orthorhombic ordered Cs<sub>2</sub>Cd<sub>0.5</sub>Hg<sub>0.5</sub>Te<sub>2</sub> (space group I222)
functional: DFT (LDA)
remark: doubtful: it includes the strain energy of another functional's geometry
formation energy per atom: -0.85 eV atom⁻¹

tetragonal Nb<sub>2</sub>MoGe<sub>2</sub> (space group P4/mbm)
functional: DFT-HSE06
DOS near E<sub>F</sub> (about ±0.4 eV): 0.484 states/eV per atom

(100) tetragonal Zn<sub>2</sub>SiO<sub>4</sub> surface (space group I-42m), 7.1 Å thin film
functional: DFT-r2SCAN
average nearest-neighbor distance: 1.700 Å
vertical distance between the film's topmost and bottommost nuclei: 6.698 Å
minimum interatomic distance: 1.596 Å

Fe5Ni (space group C2/m)
functional: HSE03
remark: not the ground state
calculated band gap: 0.00 eV

(100) orthorhombic Ba<sub>4</sub>ZnO surface (space group Cmcm), 10.2 Å thin film
functional: vdW-DF2
remark: doubtful: it includes the strain energy of another functional's geometry
surface energy per unit area: 0.49 J/m^2

Ta<sub>2</sub>GaC MAX phase (space group P6<sub>3</sub>/mmc), O<sub>C</sub> center, sublattice concentration 1/8
functional: DFT-r2SCAN
DOS near E<sub>F</sub> (about ±0.4 eV): 0.357 states/eV per atom

tetragonal ThPt<sub>2</sub>B<sub>2</sub>C (space group I4/mmm)
functional: DFT-r2SCAN
cell volume per atom: 13.3 Å^3/atom

wurtzite GaN (space group P6<sub>3</sub>mc), Sc<sub>Ga</sub> center, sublattice concentration 1/18
functional: DFT-PBEsol
onset energy of strong light absorption (abs. coeff. 10/μm): 3.515 eV
R(589 nm): 20.96 %
index of refraction n for 589 nm light: 2.689
optical extinction coefficient at a wavelength of 589 nm: 0.025
index of refraction n for 193 nm light: 2.598

(100) orthorhombic Mg<sub>8</sub>Pd<sub>2</sub>Sn<sub>3</sub> surface (space group Cmmm), 8.7 Å thin film
functional: DFT-HSE06
remark: doubtful
DOS near E<sub>F</sub> (about ±0.2 eV): 0.309 states/eV per atom

Pd<sub>2</sub>Au<sub>5</sub>Ag<sub>2</sub>, (001) slab, ~8 Å thick, indexed on the ordered crystal's axes, outermost Au replaced by Zn
functional: DFT-PBEsol
electron work function: 4.17 eV

PtNi2Ag3O6 (space group C2/m), (010) surface, 13.5 Å film
functional: PET-OMat-S (machine-learned potential)
surface energy per unit area: 0.82 J/m^2

cubic TiPd<sub>7</sub> (space group Fm-3m)
functional: DFT-r2SCAN
unit-cell parameter a: 7.817 Å

Pt3Ag (space group R-3m)
functional: DFT-HSE06
calculated band gap: 0.00 eV

(001) tetragonal Ni<sub>8</sub>Al surface (space group I4/mmm), 7.0 Å thin film
functional: DFT-PBEsol
DOS near E<sub>F</sub> (about ±0.2 eV): 1.570 states/eV per atom
spin polarization near E<sub>F</sub>: -68.35 %
maximum atom-resolved spin moment: 0.573 μB

AuSeO4 (space group I-4)
functional: SOGGA
remark: doubtful: the average over energy may be far from the value at the Fermi level itself, and can even change the other way
DOS near E<sub>F</sub> (about ±0.4 eV): 0.462 states/eV per atom

(110) tetragonal Co<sub>2</sub>PdAl<sub>3</sub> surface (space group P4/mmm), 5.9 Å thin film
functional: r2SCAN+rVV10
net spin moment: 0.29 μB/atom

PdAl2 (space group Fm-3m), Hg substituting for Al, 1 in 32
functional: DFT-HSE06
remark: doubtful
substitution energy: 1.24 eV

tetragonal Zr<sub>3</sub>GeO<sub>8</sub> (space group I-42m), Pb<sub>Ge</sub> center, sublattice concentration 1/4
functional: DFT (LDA)
remark: doubtful: it includes the strain energy of another functional's geometry
substitution energy: 3.49 eV

monoclinic Al<sub>2</sub>O<sub>3</sub> (space group Pm), Cd<sub>Al</sub> center (site 6 of 6), sublattice concentration 1/12
functional: DFT-HSE06
calculated maximum bandgap in the neighbourhood of the Fermi energy: 4.297 eV
calculated HOMO-LUMO gap: 0.821 eV
total spin moment m<sub>s</sub> of the cell: 1 μB
maximum atom-resolved spin moment: 0.351 μB
lab value: undoped Al2O3 (phase not stated): band gap = 9.0 eV (approximate)

Ag2Cu7Al3 (space group Imm2)
functional: DFT (LDA)
DOS near E<sub>F</sub> (about ±0.4 eV): 0.283 states/eV per atom

monoclinic VPt<sub>2</sub>SSe<sub>5</sub> (space group Cm)
functional: HSE06+D3(BJ)
net spin moment: 0.11 μB/atom

(001) monoclinic CrPd<sub>2</sub>Au<sub>6</sub> surface (space group C2/m), 18.2 Å thin film
functional: DFT-PBEsol
remark: not the ground state
net spin moment: 0.42 μB/atom

BiTeSe4 (space group P-1)
functional: HSEsol
DOS near E<sub>F</sub> (about ±0.2 eV): 0.462 states/eV per atom

tetragonal La<sub>2</sub>Pd<sub>4</sub>GeAs<sub>3</sub> (space group P-4m2), neutral V<sub>Pd</sub> center (site 3 of 3), simulation box of 30 atoms
functional: DFT-r2SCAN
DOS near E<sub>F</sub> (about ±0.4 eV): 0.447 states/eV per atom